Calculated properties

Formula	Space group	Functional	Result
Rb2CuTaS4	Fddd	r2SCAN+rVV10	ratio of bulk modulus to shear modulus 2.13; P-wave velocity VP 3.04 km s⁻¹; transverse wave speed cT 1.63 km s⁻¹; mean sound velocity vm 1.82 km s⁻¹; T_Debye 180 K; minimum lattice contribution to the thermal conductivity 0.38 W/m·K
Li2CoAgH6	P-3m1	DFT (r2SCAN)	magnitude of e²qQ/h at the Co site 39.7 MHz; frequency of the uppermost Co NQR line 8.51 MHz; principal EFG component Vzz at the Ag site -20.4 ×10²¹ V/m²; silver electric field gradient (EFG) asymmetry parameter 0.00; principal EFG component Vzz at the H site 0.97 ×10²¹ V/m²; hydrogen electric field gradient (EFG) asymmetry parameter 0.25